1. FeNiB2 (space group Pmn21): GGA-PBEsol (remark: doubtful) density of states within about 0.2 eV of the Fermi energy 0.385 states/eV per atom
2. L12 TiCo3(111) surface (space group Pm-3m), 6.1 Å thick: r²SCAN (remark: doubtful) density of states within about 0.2 eV of the Fermi energy 0.694 states/eV per atom, spin polarization near E_F -63.67 %, maximum site-projected spin moment 1.588 μ_B